Simulation summary

According to LDA, the Ir-Au-Zn compound IrAu2Zn5 (space group I4/mmm, No. 139) has an electronic density of states near the Fermi level (within about 0.2 eV) of 0.261 states/eV per atom.
At the r²SCAN+SOC level, the (110) face of Sr-Ca-Au compound SrCa2Au3 (space group P4/mmm, No. 123) (7.7 Å slab) (remark: doubtful) shows an electronic density of states near the Fermi level (within about 0.2 eV) of 0.645 states/eV per atom.